First-principles data

transition-state theory on rev-vdW-DF2//r2SCAN+rVV10 predicts that the reaction GeH4 → GeH3* + H* (with the H going to the surface's O, opening one of the surface's Si-O bonds) on SiO2 (amorphous, dried, strained exposed Si, 1.4 free OH/nm²) (1.45 nm² supercell, gas pressure 10 Pa) (remark: this method missed its lab check on sticking probabilities; one patch of a glass that a learned potential made; the slab has a lower form) has a lg(r_net / s⁻¹) per site, competing pathways excluded, T = 150 °C of -9.2, a lg(r_net / s⁻¹) per site, competing pathways excluded, T = 250 °C of -7.1, a lg(r_net / s⁻¹) per site, competing pathways excluded, T = 350 °C of -5.6 and a lg(r_net / s⁻¹) per site, competing pathways excluded, T = 450 °C of -4.9.